Computed values

crystal	symmetry	method	computed bandgap [eV]
La3NiGe2	Pnma	r²SCAN	0.00
ZnGaAlTeSe3	#1	HSE06	2.62
Sr6CdHf(BO3)6	#148	r²SCAN	4.88
CuGa2Se3S	#1	HSE06	0.00
RbBe4P3	#123	r²SCAN	1.10
Tl3PbIn3Br8	#166	HSE06	2.19
Li2ZrBr6	#162	HSE06	3.80
CuNiPuO6	#102	HSE06	0.62
WO(PO4)	#15	HSE06	0.99
Tl2YP2S7	#15	HSE06	3.10
FrTe2O6	#166	HSE06	1.47
Na3LiSb2Se6	C2/m	r²SCAN	0.00
K2TiBr4F2	C2/m	HSE06	2.46
KCdCl2F	#11	HSE06	5.12
CoSb2F12 (cobalt(II) hexafluoroantimonate)	#2	HSE06	4.61
Ca5Al2P6	Pbam	HSE06	1.19
Na3LiAt4	Cmmm	r2SCAN+rVV10	3.23
C4H9FeN2O2S	#12	HSE06	3.41
Ba3CoTc2O9	#12	HSE06	1.21
VCr	Pm-3m	r²SCAN	0.00
TlCu6O8Br	#225	HSE06	0.00
Ca(NH2)2 (calcium amide)	#14	HSE06	4.19
CsUSe2F	P21/m	HSE06	2.50
Sr8Fe8O23	I4/mmm	r2SCAN+U	0.00
CoTi2O5 (cobalt dititanate)	#15	HSE06	3.11
BaLaCrTiO6	F-43m	HSE06	3.32
LiPdAlF6	#163	HSE06	4.51
C18H32O22Y2	#2	r2SCAN+rVV10	2.63
Cr4GaAl	#65	HSE06	0.00
NbCoRuSn	#216	r²SCAN	0.18
CsK2PdO2	Pnnm	HSE06	1.81
SbP5O15	#11	HSE06	2.71